First-principles data

Ru at the Σ5 (210)[001] symmetric tilt grain boundary in fcc Cu, dopant on Cu site, 7.0 dopant atoms/nm² by LDA (remark: the functionals differ on the solute's moment) => local magnetic moment on the Ru solute 0.08 μB